With PBE0, we obtain for C<sub>6</sub>HI<sub>2</sub>N<sub>3</sub>O<sub>6</sub> (space group C2) a calculated lowest direct bandgap of 3.827 eV. Calculations on CuGaTeS (space group Cc) with r2SCAN meta-GGA yield a V/N of 23 Å3/atom. Calculations on ScOI (space group Pmmn) with vdW-DF-cx yield an effective mass of electrons of 1.33 m₀. With r2SCAN+rVV10, we obtain for Si<sub>2</sub>Se<sub>3</sub> (space group P-31m) (lattice parameters set to Si<sub>2</sub>Te<sub>3</sub> values) a power reflection coefficient at 589 nm of 30.81 %, a refractive index at a wavelength of 589 nm of 3.328, an Im(ñ) at 589 nm of 0.713, a refractive index at a wavelength of 193 nm of 1.706 and an Im(ñ) at 193 nm of 2.038. Calculations on AgCu (space group R-3m) with r2SCAN meta-GGA yield an electronic DOS in a window of about ±0.2 eV centered on the Fermi energy of 0.272 states/eV per atom and a mean Fermi velocity ⟨v<sub>F</sub>⟩ of 12.84 10⁵ m/s. Calculations on CaLaGaGe (space group Amm2) (lattice parameters set to CaLaGaSi values) with r2SCAN meta-GGA yield a calculated band gap of 0.0 eV. With SevenNet-l3i5 (machine-learned potential), we obtain for SnTe<sub>2</sub> (space group P6<sub>3</sub>mc) (remark: doubtful: it includes the strain energy of another functional's geometry) a formation energy from the elements of -0.1 eV atom⁻¹. With PET-MAD-S 1.6 (machine-learned potential), we obtain for HgAt<sub>2</sub> (space group I-42d) a V/N of 45 Å3/atom. With MACE-MPA-0 (machine-learned potential), we obtain for Pb<sub>5</sub>CdSe<sub>3</sub>Te<sub>3</sub> (space group P3m1) a G<sub>Hill</sub> of 14.68 GPa, a Young's modulus (Voigt–Reuss–Hill average) of 39.39 GPa, an elastic constant C<sub>11</sub> of 57.91 GPa, an elastic constant C<sub>12</sub> of 35.48 GPa, an elastic constant C<sub>13</sub> of 31.81 GPa and an elastic constant C<sub>33</sub> of 59.47 GPa. Calculations on LiY<sub>2</sub>OsO<sub>6</sub> (space group P2<sub>1</sub>/c) with SevenNet-0 (machine-learned potential) yield a lowest q = 0 optical phonon frequency ν<sub>opt</sub> (minus sign if imaginary) of 55.82 1/cm. With rSCAN, we obtain for Al3NiPt (space group P3m1) an electronic DOS in a window of about ±0.2 eV centered on the Fermi energy of 0.194 states/eV per atom. Calculations on GaAl4NAs4 (space group Imm2) with r2SCAN meta-GGA yield a formation energy from the elements of -0.6 eV atom⁻¹. With PET-MAD-S 1.6 (machine-learned potential), we obtain for Rb<sub>3</sub>TaCO<sub>8</sub> (space group Cm) a lowest q = 0 optical phonon frequency ν<sub>opt</sub> (minus sign if imaginary) of 57.54 1/cm. Calculations on SnBi2ZrO6 (space group R3) (+3% shear strain between [0001] and [1-100]) with DFT (PBEsol) yield a strain energy per atom of 0.983 meV per atom and a shear component of the stress tensor of 0.695 GPa. Calculations on InGa<sub>3</sub>B<sub>4</sub>Se<sub>8</sub> (space group P3m1) with HSE06+D3 yield a calculated lowest direct bandgap of 0.994 eV. With DFT (PBEsol), we obtain for InAlS<sub>2</sub> (space group I-42d) (remark: without LO-TO splitting) a highest-frequency Γ mode without LO–TO splitting of 452 1/cm. With rev-vdW-DF2, we obtain for SiH<sub>3</sub>Cl (space group Cmc2<sub>1</sub>) an effective mass of electrons of 0.70 m₀. Calculations on Pd8Sn2Bi (space group C2/m) (-1.6% uniaxial strain along [100]) with r2SCAN meta-GGA yield an electronic DOS in a window of about ±0.4 eV centered on the Fermi energy of 0.426 states/eV per atom, a strain energy per atom of 1.153 meV per atom and a uniaxial stress σ (positive in tension) of -1.219 GPa. Calculations on Pd5Si3 (space group Cmmm) with DFT (PBEsol) yield an electronic DOS in a window of about ±0.2 eV centered on the Fermi energy of 0.413 states/eV per atom. Calculations on La<sub>2</sub>CF<sub>2</sub> (space group R-3m) with evGW0@r2SCAN yield a calculated lowest direct bandgap of 1.573 eV. Calculations on CoPd (space group Pmma) (+3% biaxial strain in (001), no Poisson relaxation) with rMS-RPBEl yield a calculated band gap of 0.0 eV. As measured, unstrained Pd0.5Co0.5 (alloy) has a band gap of 0 eV (metallic, no gap). Calculations on In<sub>6</sub>AlAs<sub>6</sub>P (space group R3m) (ε<sub>biax</sub> = -2% in the (0001) plane) with PET-MAD-S 1.6 (machine-learned potential) yield a strain energy per atom of 8.542 meV per atom and a mean in-plane stress σ<sub>∥</sub> (positive = tensile) of -2.586 GPa. With mBJ, we obtain for Cd<sub>3</sub>ZnTe<sub>4</sub> (space group R3m) a harmonic average of the effective mass of holes over crystal directions of 0.326 m₀. With r2SCAN+D3(BJ), we obtain for C<sub>6</sub>H<sub>4</sub>ClNO (space group P2<sub>1</sub>) a distance from H to its farthest first-shell neighbor of 1.082 angstrom.